| formula | space group | system | method | result |
|---|---|---|---|---|
| AgNi | P4/mmm, #123 | - | PBEsol+DMFT | largest lasting moment of a d shell in the paramagnet 0.437 μB; largest instantaneous moment of a d shell 0.997 μB; mass enhancement of the quasiparticles 2.998 |
| FeAl2B2 | P4/mbm, #127 | - | PBEsol+DMFT | largest lasting moment of a d shell in the paramagnet 0.243 μB; largest instantaneous moment of a d shell 1.637 μB; mass enhancement of the quasiparticles 1.305 |
| Mn3Se4 | P63/m | - | PBEsol+DMFT | largest lasting moment of a d shell in the paramagnet 3.189 μB; largest instantaneous moment of a d shell 3.449 μB |
| CaFeSb2 | P4/nmm, #129 | - | PBEsol+DMFT | largest lasting moment of a d shell in the paramagnet 1.027 μB; largest instantaneous moment of a d shell 2.002 μB; mass enhancement of the quasiparticles 1.893 |
| CuNb2Se6 | C2/m, #12 | - | PBEsol+DMFT | largest lasting moment of a d shell in the paramagnet 0.104 μB; largest instantaneous moment of a d shell 1.683 μB; mass enhancement of the quasiparticles 1.037 |
| Sc2CoGa | P4/mmm, #123 | - | PBEsol+DMFT | largest lasting moment of a d shell in the paramagnet 0.536 μB; largest instantaneous moment of a d shell 1.526 μB; mass enhancement of the quasiparticles 1.744 |
| NbPdSi | Pnma, #62 | under uniaxial strain of -1% in the [100] direction | PBEsol+DMFT | largest lasting moment of a d shell in the paramagnet 0.129 μB; largest instantaneous moment of a d shell 1.746 μB; mass enhancement of the quasiparticles 1.102 |
| Ru7Ir | I4/mmm | on the lattice of Fe7Ir | PBEsol+DMFT | largest lasting moment of a d shell in the paramagnet 0.199 μB; largest instantaneous moment of a d shell 1.562 μB; mass enhancement of the quasiparticles 1.244 |